Simulation summary

Calculations on a hydroxyl's O at interstitial H (charge -1; with two electrons trapped on metals) in low-density amorphous InGaZnO4 (5.24 g/cm³) with LAK on r²SCAN geometries (remark: such values missed their lab check; a learned potential made the glass; some sites may ionize in a larger cell; some sites aren't minima in HSE06; most sites include a lasting rearrangement of the glass; most sites are probably less stable than at charge +1) yield a ¹⁷O NMR quadrupolar coupling magnitude abs(C_Q), averaged over 32 sites of 6.26 MHz, a smallest absolute ¹⁷O quadrupole coupling constant C_Q among 32 sites of 4.29 MHz, a largest absolute ¹⁷O NQCC (C_Q) of 32 oxygen sites of 7.51 MHz, a 1σ dispersion in the magnitude of C_Q (e²qQ/h) for ¹⁷O over 32 sites of 0.91 MHz, an absolute value of C_Q(¹⁷O), averaged over the 3 sites with 1 Ga + 1 Zn coordination of 6.82 MHz and an absolute value of C_Q(¹⁷O), averaged over the 6 sites with 2 In + 1 Zn coordination of 6.61 MHz. With r²SCAN, we obtain for a hydroxyl's O at interstitial H (charge +1) in amorphous In-Ga-Zn-O (In:Ga:Zn = 2:1:1) (remark: such values missed their lab check; a learned potential made the glass; some sites aren't minima in HSE06; some sites include a lasting rearrangement of the glass) a ¹⁷O NMR quadrupolar coupling magnitude abs(C_Q), averaged over 27 sites of 5.12 MHz, a smallest absolute ¹⁷O quadrupole coupling constant C_Q among 27 sites of 2.90 MHz, a largest absolute ¹⁷O NQCC (C_Q) of 27 oxygen sites of 6.95 MHz, a 1σ dispersion in the magnitude of C_Q (e²qQ/h) for ¹⁷O over 27 sites of 1.04 MHz, an absolute value of C_Q(¹⁷O), averaged over the 6 sites with 2 In + 1 Zn coordination of 5.10 MHz and a size of the quadrupole coupling C_Q of ¹⁷O (mean over the 7 sites where it's bonded to 3 In) of 5.77 MHz. With HSE06 on r²SCAN geometries, we obtain for the O atom (of those within 4 Å) whose 1s level changes most at an O vacancy holding two H (charge 0) in amorphous ternary oxide containing indium and zinc in a mole ratio of 1 to 1 (remark: such values missed their lab check; a learned potential made the glass; some sites include a lasting rearrangement of the glass) a ¹⁷O NMR quadrupolar coupling magnitude abs(C_Q), averaged over 4 sites of 2.66 MHz, a smallest absolute ¹⁷O quadrupole coupling constant C_Q among 4 sites of 1.91 MHz, a largest absolute ¹⁷O NQCC (C_Q) of 4 oxygen sites of 4.06 MHz and a 1σ dispersion in the magnitude of C_Q (e²qQ/h) for ¹⁷O over 4 sites of 0.97 MHz. Calculations on a hydroxyl's O at an O vacancy holding two H (charge +2) in amorphous In-Ga-Zn oxide (In:Ga:Zn = 3:1:2) with r²SCAN (remark: such values missed their lab check; a learned potential made the glass; some sites include a lasting rearrangement of the glass) yield a ¹⁷O NMR quadrupolar coupling magnitude abs(C_Q), averaged over 5 sites of 5.01 MHz, a smallest absolute ¹⁷O quadrupole coupling constant C_Q among 5 sites of 3.10 MHz, a largest absolute ¹⁷O NQCC (C_Q) of 5 oxygen sites of 6.57 MHz and a 1σ dispersion in the magnitude of C_Q (e²qQ/h) for ¹⁷O over 5 sites of 1.36 MHz. With LAK on r²SCAN geometries, we obtain for the O atom (of those within 4 Å) whose 1s level changes most at an O vacancy (charge +2) in amorphous In-Ga-Zn-O (In:Ga:Zn = 4:2:3) (remark: such values missed their lab check; a learned potential made the glass; some sites aren't minima in HSE06; some sites include a lasting rearrangement of the glass) a ¹⁷O NMR quadrupolar coupling magnitude abs(C_Q), averaged over 21 sites of 3.16 MHz, a smallest absolute ¹⁷O quadrupole coupling constant C_Q among 21 sites of 1.27 MHz, a largest absolute ¹⁷O NQCC (C_Q) of 21 oxygen sites of 5.49 MHz, a 1σ dispersion in the magnitude of C_Q (e²qQ/h) for ¹⁷O over 21 sites of 1.27 MHz, a size of the quadrupole coupling C_Q of ¹⁷O (mean over the 3 sites where it's bonded to 2 In, 1 Ga and 1 Zn) of 1.73 MHz and an absolute value of C_Q(¹⁷O), averaged over the 3 sites with 3 In + 1 Zn coordination of 3.07 MHz. Calculations on the O atom (of those within 4 Å) whose 1s level changes most at interstitial H (charge -1) in amorphous In-Ga-Zn-O (In:Ga:Zn = 5:1:6) with r²SCAN (remark: such values missed their lab check; a learned potential made the glass; some sites include a lasting rearrangement of the glass; most sites probably have a lower form) yield a ¹⁷O NMR quadrupolar coupling magnitude abs(C_Q), averaged over 16 sites of 3.05 MHz, a smallest absolute ¹⁷O quadrupole coupling constant C_Q among 16 sites of 1.14 MHz, a largest absolute ¹⁷O NQCC (C_Q) of 16 oxygen sites of 5.50 MHz, a 1σ dispersion in the magnitude of C_Q (e²qQ/h) for ¹⁷O over 16 sites of 1.29 MHz, an absolute value of C_Q(¹⁷O), averaged over the 3 sites with 2 In + 2 Zn coordination of 2.70 MHz and an absolute value of C_Q(¹⁷O), averaged over the 3 sites with 1 In + 3 Zn coordination of 2.90 MHz. With LAK on r²SCAN geometries, we obtain for the O atom (of those within 4 Å) whose 1s level changes most at an O vacancy (charge 0) in amorphous ternary oxide containing indium and zinc in a mole ratio of 5 to 1 (remark: such values missed their lab check; a learned potential made the glass; most sites may ionize in a larger cell; some sites aren't minima in HSE06; some sites include a lasting rearrangement of the glass) a ¹⁷O NMR quadrupolar coupling magnitude abs(C_Q), averaged over 6 sites of 3.61 MHz, a smallest absolute ¹⁷O quadrupole coupling constant C_Q among 6 sites of 0.73 MHz, a largest absolute ¹⁷O NQCC (C_Q) of 6 oxygen sites of 4.93 MHz and a 1σ dispersion in the magnitude of C_Q (e²qQ/h) for ¹⁷O over 6 sites of 1.61 MHz.